Computed values

Si2Cl6* → SiCl2SiCl3* + Cl* on the Ni-terminated (100) surface of δ-Ni2Si (b < a < c setting) with 3.8 CO/nm² preadsorbed, 1.05 nm² cell by rev-vdW-DF2 (remark: the layer rearranges into a higher form than its reference, and a lower one may exist; DFT didn't follow the whole path) → stretched Si-Cl bond length in the TS geometry (bond breaking) 2.12 Å, ν_imag of the transition state (magnitude, slab frozen) 102 cm-1, Bader charge on the adsorbate in the transition state (net) -0.08 e, ZPE correction to E_a,fwd -0.01 eV
the reaction SiCl2CH3* → SiClCH3* + Cl* on Co/Si-terminated CoSi2(110) by rev-vdW-DF2 → stretched Si-Cl bond length in the TS geometry (bond breaking) 3.11 Å, ν_imag of the transition state (magnitude, slab frozen) 18 cm-1, Bader charge on the adsorbate in the transition state (net) -0.28 e, ZPE correction to E_a,fwd -0.01 eV
the reaction SiCl3* → SiCl2* + Cl* on Si-terminated NiSi2(111) precovered with 7.8 O per nm², 1.15 nm² cell by rev-vdW-DF2 (remark: the layer has a lower arrangement that the search missed; the surface itself rearranges; counts from the reactant's rearranged layer; the search may have missed a lower arrangement of the layer; may include a further rebuilding of the surface) → stretched Si-Cl bond length in the TS geometry (bond breaking) 2.48 Å, ν_imag of the transition state (magnitude, slab frozen) 75 cm-1, Bader charge on the adsorbate in the transition state (net) -0.30 e, ZPE correction to E_a,fwd -0.02 eV